Simulation summary

monolayer h-BN, reaction Hf(NMe2)4 → Hf(NMe2)3* + NMe2* (dissociative adsorption), lateral cell size 1.35 nm² | r²SCAN+rVV10 | zero-point energy correction to the adsorption energy before reaction: 0.01 eV
α-cristobalite SiO2(101) terminated by 4.9 non-geminal single silanol groups per nm², reaction O-H* + SiMe3(NEt2) → O-SiMe3* + HNEt2 (first ligand exchange), lateral cell area of 1.63 nm² | r²SCAN+rVV10 | zero-point energy correction to the adsorption energy before reaction: -0.02 eV | ZPE correction to the reaction energy, separated reactants → separated products: 0.05 eV
Si(100)-(2×1), with one NH2 and one H on each dimer, and every NH2 on the same side of the row, reaction N-H* + MgCp2 → N-Mg(C5H5)* + CpH (first ligand exchange), 1.18 nm² cell | r²SCAN+rVV10 (remark: a ligand has slipped in that state) | zero-point energy correction to the adsorption energy before reaction: 0.01 eV
H-passivated AlN(0001), except at the reaction site, reaction NH3(g) + Cl* → NH2* + HCl(g) (exchange with a surface group; the molecule's H atom bonds to the surface group's Cl atom, and the rest of the molecule stays on the surface) at a surface Al atom, fractional H surface coverage 0.75, Al-H at a neighbouring site, slab supercell with 1.00 nm² surface area per side | r²SCAN+rVV10 | zero-point energy correction to the adsorption energy before reaction: 0.14 eV | ZPE correction to the reaction energy, separated reactants → separated products: -0.04 eV
Si(001)-(2×1) with all other surface sites capped by H, reaction BCl3(g) → BCl2* + Cl* (dissociative adsorption; BCl2 goes to the Ge atom and Cl to the Si atom) at the two atoms of one dimer (bare Si and bare Ge), lateral cell area of 2.36 nm² | r²SCAN+rVV10 | zero-point energy correction to the adsorption energy before reaction: 0.01 eV | zero-point energy correction to the reaction energy from the separated reactants to the product: 0.03 eV
(111)-oriented copper with a clean surface, etch step HBr(g) → Br (on 3 Cu) + H (on 3 Cu) (HBr breaking its H-Br bond), A = 0.88 nm² per surface cell | r²SCAN+rVV10 | zero-point correction to the adsorption energy before reaction: 0.01 eV | zero-point energy correction to the reaction energy, from separated reactants to product: 0.02 eV
m-HfO2(001) surface hydroxylated with 7.6 bridge-bonded OH per nm², reaction O-HfCl3* + H2O → O-HfCl2(OH)* + HCl (co-reactant's ligand exchange; following O-H* + HfCl4 → O-HfCl3* + HCl; the grafted Hf is bonded to two O and one OH of the surface; one surface proton has also moved), lateral cell area of 1.06 nm² | r²SCAN+rVV10 | zero-point energy correction to the adsorption energy before reaction: 0.11 eV | ZPE correction to the reaction energy, separated reactants → separated products: -0.08 eV
wurtzite ZnO(0001) with a bridging hydroxyl coverage of 5.6 OH/nm², reaction OH* + EtSH → SEt* + H2O (surface group's replacement), lateral cell area of 1.08 nm² | r²SCAN+rVV10 (remark: the polar slab has an unscreened field) | zero-point energy correction to the adsorption energy before reaction: 0.04 eV
clean Si(001)-2×1, reaction SiH4(g) → SiH3* + H* (dissociative adsorption; SiH3 goes to the Sn atom and H to the Si atom) at the two atoms of one dimer (bare Si and bare Sn), 2.36 nm² cell | r²SCAN+rVV10 | zero-point energy correction to the adsorption energy before reaction: 0.04 eV | zero-point energy correction to the reaction energy from the separated reactants to the product: 0.05 eV
Si(001)-(2×1):H with a single P atom directly beneath the reaction site, reaction Ge2H6(g) + H* → GeH3* + GeH4(g) (exchange with a surface group; the two bonds swap partners) at a surface Si atom, lateral cell area of 2.36 nm² | r²SCAN+rVV10 | zero-point energy correction to the adsorption energy before reaction: 0.03 eV | ZPE correction to the reaction energy, separated reactants → separated products: -0.02 eV
hydroxylated MgO(111) with 13.1 bridging OH per nm², reaction OH* + EtSH → SEt* + H2O (surface group's replacement), lateral cell area of 0.91 nm² | r²SCAN+rVV10 | zero-point energy correction to the adsorption energy before reaction: 0.01 eV
4H-SiC(0001), with one OH on each top Si atom, etch step (*C)3Si(OH) + HBr(g) → (*C)3SiBr + H2O(g) (HBr replacing OH), 0.98 nm² cell | r²SCAN+rVV10 (remark: on the hexagonally stacked one of this polytype's two terraces) | ZPE correction to the reactant adsorption energy: 0.05 eV | ZPE correction to the reaction energy (separated reactants → separated products): 0.03 eV